Computed values

[HSE06 with spin-orbit coupling] Pb5TeS4 [R-3m]: excess of the least direct gap over the band gap by HSE06 with spin-orbit coupling = 0.00 eV
[HSE06 with spin-orbit coupling] Tl2KBS3 [P2_1/m]: excess of the least direct gap over the band gap by HSE06 with spin-orbit coupling = 0.00 eV, narrowing of HSE06's band gap by spin-orbit coupling = 0.25 eV
[HSE06 with spin-orbit coupling] orthorhombic antiperovskite Ca3GeO [Pnma]: excess of the least direct gap over the band gap by HSE06 with spin-orbit coupling = 0.00 eV, narrowing of HSE06's band gap by spin-orbit coupling = 0.05 eV
[HSE06 with spin-orbit coupling] SbSiTe3 [R-3]: excess of the least direct gap over the band gap by HSE06 with spin-orbit coupling = 0.00 eV, narrowing of HSE06's band gap by spin-orbit coupling = 0.26 eV